r²SCAN predicts that Y<sub>2</sub>AsSe (space group P4/mmm, No. 123) has a bulk modulus B of 84 GPa.